GeSi3O8 (C2, #5) by PBE+D3(BJ) → calculated smallest direct gap 5.012 eV
ZnCdMg2O4 (Pm, #6), +2% biaxial strain in the (001) plane, other dimensions held by PBEsol (remark: doubtful) → mean electronic relative permittivity 4.263, long-wavelength refractive index (mean over directions) 2.065